{"compound": "skutterudite rhodium triphosphide", "system": "after r2SCAN structural relaxation", "method": "DFT-PBEsol", "remark": "its Fermi surface is small, so slight doping could change this greatly", "average Fermi velocity [×10⁵ m/s]": 3.75}